Computed values

Compound & Symmetry & System & Method & Calculated height of the onset of absorption above the band gap [eV] & Refractive index at 589 nm & Birefringence at 589 nm \\
\hline
HfCuKS$_{3}$ & Cmcm & gap: HSE06, wavelength: 589, thickness: 500 & an independent-particle absorption spectrum (r²SCAN, shifted to HSE06's gap) & 0.07 & 2.77 & 0.511 \\
Ba$_{3}$SiO$_{5}$ (tribarium silicate) & I4/mcm & gap: HSE06, wavelength: 589, thickness: 500 & an independent-particle absorption spectrum (r²SCAN, shifted to HSE06's gap) & 0.51 & 1.87 & 0.009 \\
Ag$_{2}$SiS$_{3}$ & Cmc2$_{1}$ & gap: HSE06, wavelength: 589, thickness: 500 & an independent-particle absorption spectrum (r²SCAN, shifted to HSE06's gap) & 0.50 & 2.59 & 0.049 \\
orthorhombic K$_{2}$Te$_{2}$Zn & Ibam & gap: G0W0, wavelength: 589, thickness: 500 & an independent-particle absorption spectrum (r²SCAN+rVV10, shifted to G0W0's gap) & 0.33 & 2.20 & 0.117 \\